First-principles data

Q: What does rVV10 give for C<sub>5</sub>H<sub>12</sub>N<sub>2</sub>S (P2<sub>1</sub>/c, No. 14) (P = 1 GPa)?
A: The lowest optical-branch frequency at the BZ center (negative for an imaginary mode) is 44.42 cm-1.

Task: estimate the PBEsol result for L12 LaSn3 (Pm-3m) (remark: doubtful).
Answer: DOS within ~0.2 eV of E<sub>F</sub> 0.585 states/eV per atom